Computed values

Compound & System & Method & Remark & Result \\
\hline
MoI$_{2}$ adsorbed on Mo(110) already carrying 6.2 O adatoms per square nanometre & 1.12 nm² cell & rev-vdW-DF2 & this method missed its lab check on clean surfaces; the layer rearranges into a higher form than its reference, and a lower one may exist & E$_{f}$ [reference phases: Mo(s), HI(g), H$_{2}$(g)] -2.80 eV \\
RuO(CH2CHCH2) adsorbed on Ru(0001) & - & rev-vdW-DF2 & this method missed its lab check & formation energy referenced to solid Ru and gas-phase CH$_{4}$, H$_{2}$O and H$_{2}$ 2.68 eV \\
cyclo-CCCH$_{2}$CHCHCHCH$_{2}$CH_ads at the Rh(211) surface & - & optB88-vdW//rev-vdW-DF2 & the same calculation in rev-vdW-DF2 missed its lab check & formation energy relative to CH$_{4}$(g) and H$_{2}$(g) 6.87 eV \\
amorphous InGaZnO$_{4}$ (quenching rate = 270 K/ps) containing one interstitial O$_{2}$ molecule & at a site beside a void where it rests at charge 0 as a triplet O2 molecule, with O bonded to no metal, and O bonded to no metal, Fermi level at the conduction band minimum, against O2 gas & DFT-HSE06 & a learned potential made the glass; not checked against measurements, and a related check on crystals missed; without dispersion; one site in one model & formation energy of the defect in the 0 charge state 0.15 eV; formation energy of the defect in the -1 charge state -0.09 eV; formation energy of the defect in the -2 charge state -0.32 eV \\
CH2C(O)CHCCHC(ads) on Ir(111) & - & RPBE//rev-vdW-DF2 & the same calculation in rev-vdW-DF2 missed its lab check & formation energy relative to CH$_{4}$(g), H$_{2}$O(g) and H$_{2}$(g) 8.51 eV \\